Simulation summary

Formula	Case	Functional	Remark	Reaction energy ΔE_r (E_FS − E_IS) [eV]
near-interface Ga dangling bond with three N back-bonds at SiO2 on both polar faces of GaN	0.7 Å into the GaN from interface 1, the Ga face, (0001), of GaN against SiO2, total charge 0, reaction: among the atoms of Ga-Cl + H2O, a step that breaks Ga-O, Ga-O and Ga-Cl and forms Ga-Cl, Ga-O and Ga-O	HSE06 hybrid DFT	one path at one site in one model; not checked against measurements	-0.36